Computed values

B2 LiMg (Pm-3m)
functional: LDA (VWN)
remark: doubtful: it includes the strain energy of another functional's geometry
mixing energy relative to Li and Mg in the Im-3m structure: -90.86 meV atom⁻¹